Formula, Functional, γ_int [J/m^2]
ScAg4 on top of InGaAs2 (110), r2SCAN, 0.14
Pd on top of Si (110), r2SCAN, -4.03
Sm on AlN(0001), r2SCAN, 0.27
Eu on ZnTe(001), r2SCAN, -4.25
WC on β-Ga2O3(010), r2SCAN, 3.32
VPt on CdTe(001), r2SCAN, 1.25
LaGa2 on top of 4H-SiC (000-1), r2SCAN, 1.78
NiAl on top of InP (110), r2SCAN, 1.23
HfZn2 on AlGaN2(000-1), r2SCAN, -0.35
TaC on GaAs(110), r2SCAN, 1.19
Cr on GaN(0001), r2SCAN, 1.71
Hf2Ga on top of SiGe (001), r2SCAN, 0.20
TaGe2 on top of GaN (10-10), r2SCAN, 1.57
V3Sb on top of InAlP2 (110), r2SCAN, 1.02
ErS on top of Ga2AsSb (001), r2SCAN, -0.11
NiGa on top of AlN (000-1), r2SCAN, 1.82
Ta3Sn on AlN(0001), r2SCAN, 2.19
Sn on BP(110), r2SCAN, 1.42
NbH2 on top of GaN (10-10), r2SCAN, 1.44
VPd2 on top of Si (001), r2SCAN, -0.78
"NiSi on top of Si (001), with Al segregation", r2SCAN, 1.26
HfPd3 on top of AlGaN2 (000-1), r2SCAN, 1.85
IrGa on top of GaN (0001), r2SCAN, 1.39
Nb3Ir on top of InGaAs2 (001), r2SCAN, 0.62
Ca2In on AlGaN2(000-1), r2SCAN, 0.69
ScPt on top of SiGe (001), r2SCAN, 0.50
Be on top of InAs (110), r2SCAN, 1.71
Hf3Rh5 on top of 6H-SiC (000-1), r2SCAN, 1.63
Sb on top of c-BN (110), r2SCAN, 3.31
Zr3Ga2 on top of 3C-SiC (001), r2SCAN, 1.22
TaPt3 on top of InAlAs2 (110), r2SCAN, 0.87
MoP on top of AlN (000-1), r2SCAN, 2.05